Calculated properties

Within r2SCAN+rVV10 shifted to the HSE06 gap, C18H48Si4Sn (R3) is found to have an optical absorption edge at 1 μm⁻¹ (direct transitions only) of 5.50 eV, a calculated absorption onset relative to the band gap of 0.12 eV, an optical absorption edge at 10 μm⁻¹ (direct transitions only) of 5.74 eV, a direct contribution to the absorption coefficient at 589 nm of 0.00 per μm and a limiting efficiency of a 0.5-micrometre-thick solar cell based on the direct absorption spectrum of 0.0 %.